The (100) face of hafnium titanate [Pmma, #51] (thickness t = 7.8 Å) was studied in WC, where its ionization potential equals 6.87 eV. Within PBE+D3(BJ), a sheet of SnSSe [P3m1] (3 layers) (remark: doubtful) is found to have an electron affinity of 5.18 eV. The (11-20) face of SnGe3 [R3m, #160] (8.5 Å film with H-terminated surfaces) was studied in DFT-PBE, where its calculated smallest direct gap equals 0.722 eV. A neutral Cl vacancy in HfNCl [Pmmn] (24-atom cell, from the pure elements) was studied in DFT (LDA) (remark: doubtful: it includes the strain energy of another functional's geometry), where its formation energy equals 5.19 eV. A neutral C vacancy (site 3 of 4) in TaSi3C4 [Cm] (24-atom cell) was studied in DFT-r2SCAN, where its mean outward shift of the defect site's first shell of neighbours equals 0.175 Å and its largest shift of a host atom equals 1.534 Å. The (11-20) face of InAlN2 [P3m1, #156] (thickness t = 10.0 Å) was studied in PBE+D3, where its ionization potential equals 5.28 eV. The (001) face of FeB-type YPt [Pnma, #62] (thickness t = 11.0 Å) was studied in PET-OMat-S (machine-learned potential), where its surface energy equals 1.23 J/m2. Al6AsNSb4 [P3m1, #156] was studied in DFT-PBE, where its volume equals 25.7 Å³/atom. Within Stillinger-Weber (force field), Cd6SeSTe4 [P3, #143] is found to have a shear modulus (Hill average) of 23.63 GPa, a Young's modulus (Hill average) of 60.65 GPa, a highest zone-centre vibration of the computed cell of 334.1 cm⁻¹, an energy of mixing from Cd3SeTe2 and Cd3STe2 in the P31m structure of -0.457 meV/atom, a Poisson's ratio (Hill average) of 0.283 and a longitudinal speed of sound in a polycrystal of 3.688 km/s. The (010) surface of Ga2AlP3 [Imm2] (17.5 Å film) was studied in DFT-PBE, where its electron affinity equals 4.35 eV. A neutral oxygen self-interstitial (O_i) in Mg4ZrTiO8 [C2/m, #12] (pure-element reservoirs, 28-atom supercell) was studied in rSCAN (remark: doubtful: it includes the strain energy of another functional's geometry), where its formation energy equals 1.37 eV. The (010) face of AgAlSSe [Cc, #9] (thickness t = 8.2 Å) was studied in DFT-HSE06, where its electron affinity equals 3.59 eV.